Simulation summary

[DFT-LDA] Mg3BiAs [C2/m] (remark: doubtful: it includes the strain energy of another functional's geometry): ΔE_mix vs. P-3m1 Mg3Bi2 and P-3m1 Mg3As2 = 38.48 meV atom⁻¹